Calculated properties

the Σ53 (6-41)[11-2] symmetric tilt grain boundary in fcc Al was studied in r2SCAN (remark: not checked against measurements), where its work of separation to the crystal's plain, relaxed faces equals 1.64 J/m² and its work of cleaving the perfect crystal on the boundary's planes equals 2.26 J/m².

Within r2SCAN, the (11-26) twin grain boundary in WC-structure MoP (remark: not checked against measurements) is found to have a work of separation to the crystal's plain, relaxed faces of 3.45 J/m² and a work of cleaving the perfect crystal on the boundary's planes of 5.42 J/m².

Within r2SCAN, the Σ = 3 (55-1)/(117) asymmetrical tilt boundary about [1-10] in germanium with the diamond cubic structure (remark: not checked against measurements; may depend on the cell's size) is found to have a work of separation to the crystal's plain, relaxed faces of 2.17 J/m².

Within r2SCAN, the Σ9 (771)/(-5-57)[1-10] asymmetric tilt grain boundary in diamond-cubic Si (remark: not checked against measurements; a lower structure may exist; may depend on the cell's size) is found to have a work of separation to the crystal's plain, relaxed faces of 2.74 J/m².

Within r2SCAN, the Σ41 (338)[1-10] symmetric tilt grain boundary in bcc W (remark: not checked against measurements) is found to have a work of separation to the crystal's plain, relaxed faces of 5.41 J/m² and a work of cleaving the perfect crystal on the boundary's planes of 7.89 J/m².

Within r2SCAN, the Σ41 (540)[001] symmetric tilt grain boundary in rock-salt TiN (remark: not checked against measurements; a lower structure may exist) is found to have a work of separation to the crystal's plain, relaxed faces of 3.66 J/m².

the (40-41) twin–matrix interface in WC-type WC was studied in r2SCAN (remark: not checked against measurements; a lower structure may exist), where its work of separation to the crystal's plain, relaxed faces equals 4.74 J/m².

Within r2SCAN, the bcc Nb Σ19[-111](532) STGB (remark: not checked against measurements; may depend on the cell's size) is found to have a work of separation to the crystal's plain, relaxed faces of 4.14 J/m².